{"formula": "rhombohedral GeSe", "sg": "R3m", "case": "(11-20) surface, 21.5 Å film", "xc": "DFT (PBEsol)", "surface energy γ [J m⁻²]": 0.39}
{"formula": "PbSnS2", "sg": "Amm2", "case": "(010)-oriented surface, 8.1 Å thick", "xc": "rVV10", "remark": "doubtful: it includes the strain energy of another functional's geometry", "surface energy γ [J m⁻²]": 0.49}
{"formula": "nickel monoxide", "sg": "Fm-3m", "case": "(001)-oriented surface, 10.2 Å thick", "xc": "DFT (PBE)", "remark": "doubtful: it includes the strain energy of another functional's geometry", "surface energy γ [J m⁻²]": 0.11}
{"formula": "In2SbBi", "sg": "P21/m", "case": "(010) surface, 4.8 Å film", "xc": "DFT (PBEsol)", "remark": "doubtful: the cells may differ in a second way, such as a distortion that only some of them made, so their differences needn't come from the stated change", "surface energy γ [J m⁻²]": 0.40}
{"formula": "CuPt-ordered InAlP2", "sg": "R3m", "case": "(11-20) surface, 8.0 Å film", "xc": "PET-MAD-S 1.6+D3(BJ) (machine-learned potential)", "surface energy γ [J m⁻²]": 0.94}
{"formula": "Ge2Sc2Se2Te3", "sg": "Cm", "case": "(010)-oriented surface, 5.7 Å thick", "xc": "DFT (PBEsol)", "surface energy γ [J m⁻²]": 0.21}
{"formula": "zinc-blende AlAs", "sg": "F-43m", "case": "(110) surface, 6.0 Å film", "xc": "MACE-MPA-0 (machine-learned potential)", "surface energy γ [J m⁻²]": 0.65}
{"formula": "AlB2-type zirconium boride", "case": "(11-20)-oriented surface, 6.3 Å thick", "xc": "DFT-LDA", "remark": "doubtful: it includes the strain energy of another functional's geometry", "surface energy γ [J m⁻²]": 3.96}
{"formula": "B1 lead sulphide", "case": "(001)-oriented surface, 6.0 Å thick", "xc": "PET-OMat-S (machine-learned potential)", "surface energy γ [J m⁻²]": 0.09}
{"formula": "CuRu3", "sg": "Pm-3m", "case": "(111)-oriented surface, 6.5 Å thick", "xc": "DFT (PBE)", "remark": "doubtful: it includes the strain energy of another functional's geometry", "surface energy γ [J m⁻²]": 1.70}
{"formula": "MgFeF4", "sg": "Cmmm", "case": "(100) surface, 13.4 Å film", "xc": "DFT (PBEsol)", "surface energy γ [J m⁻²]": 0.52}
{"formula": "YSc2In2N5", "sg": "Immm", "case": "(010) surface, 7.0 Å film", "xc": "DFT (PBEsol)", "surface energy γ [J m⁻²]": 1.04}
{"formula": "CuPt-ordered Ga2AsSb", "case": "(11-20)-oriented surface, 8.3 Å thick", "xc": "DFT (PBEsol)", "surface energy γ [J m⁻²]": 0.55}
{"formula": "vanadium(IV) oxide(R)", "case": "(001)-oriented surface, 4.2 Å thick", "xc": "DFT (PBEsol)", "surface energy γ [J m⁻²]": 1.65}
{"formula": "YCuCoP2", "sg": "I-4m2", "case": "(100)-oriented surface, 3.9 Å thick", "xc": "DFT (PBEsol)", "remark": "doubtful: it includes the strain energy of another functional's geometry", "surface energy γ [J m⁻²]": 1.43}
{"formula": "HfTiSi2", "sg": "P2_1/m", "case": "(010)-oriented surface, 7.4 Å thick", "xc": "DFT (PBE)", "surface energy γ [J m⁻²]": 1.85}